Calculated properties

At the r2SCAN+rVV10 level, PbAu2Cl8 (I422) shows an energy above hull of 0.0 meV/atom, a cohesive energy of 2.68 eV/atom, a density of 5.05 g/cm³ and a formation energy with spin-orbit coupling of -0.727 eV/atom.